Computed values

GGA-PBEsol run on orthorhombic CoPtSi2 (cobalt platinum silicide) [Pmn21], (100) face, 6.8 Å film finished: vacuum work function = 4.87 eV
PET-MAD-S 1.6 (machine-learned potential) run on trigonal PtSeTe [P3m1], antimony incorporated on the tellurium sublattice (SbTe), 1 in 9 (remark: doubtful: it includes the strain energy of another functional's geometry) finished: energy of substitution = -0.17 eV
PET-OMat-S (machine-learned potential) run on TiNbSiGe [Cm] finished: atomic volume = 16.2 Å³ per atom
LDA run on orthorhombic Sc2AlN3 (scandium aluminum nitride) [Cmc21], (100) face, 16.0 Å film (remark: doubtful: it includes the strain energy of another functional's geometry) finished: surface formation energy = 1.78 J m-2
r²SCAN run on orthorhombic Ag-Cu-Ni-Sn compound Ag3CuNi2Sn2 [Amm2], neutral vacancy on the silver sublattice (VAg) (next to 4 Ag, 4 Ni and 4 Sn), 32-atom cell finished: density of electronic states g(E) within roughly 0.4 eV on either side of the Fermi level = 0.482 states/eV per atom
r²SCAN+rVV10 run on graphite (carbon) [P63/mmc], sheet, 5 layers (remark: doubtful) finished: cleaving energy = 0.50 J m-2
PBE+D3(BJ) run on tetragonal bismuth oxyselenide (Bi2O2Se) [I4/mmm], antimony incorporated on the selenium sublattice (SbSe), 1 in 5 (remark: doubtful) finished: total magnetization of the cell = 0.962 μB, largest atomic spin magnetic moment = 0.171 μB
rigid-ion Morse (force field) run on 2H-copper scandium oxide [P63/mmc], (11-20) face, 4.9 Å film finished: surface formation energy = 1.21 J m-2
r²SCAN+D3(BJ) run on ScCuSi, (10-10) film, about 11 Å thick (on the ordered crystal's own axes), with Cd for the outermost Sc finished: density of electronic states g(E) within roughly 0.2 eV on either side of the Fermi level = 0.453 states/eV per atom
GGA-PBE run on Sc4AlN5 [C2/m], (100) surface, 13.6 Å film finished: vacuum work function = 3.22 eV
GGA-PBE run on trigonal Al2InN3 (aluminum indium nitride) [P-3m1], (10-10) face, 7.9 Å film finished: vacuum work function = 4.57 eV
GGA-PBE run on cubic palladium ditelluride (PdTe2) [Pa-3], (001) face, 13.4 Å film finished: vacuum work function = 4.54 eV
GGA-PBE run on rhombohedral ScVC2 (scandium vanadium carbide) [R-3m], (10-10) face, 3.5 Å film finished: surface formation energy = 2.24 J m-2
PET-OMAD-S (machine-learned potential) run on Pt2Pd2Se4TeS3, sheet finished: formation energy from the elements = -0.24 eV atom⁻¹
GGA-PBEsol run on TiPd2Zn [P4/mmm], (110) surface, 9.1 Å film finished: surface formation energy = 1.38 J m-2
GGA-PBE run on monoclinic GaAl5PAs5 [Pm] finished: average electron effective mass = 0.33 m_e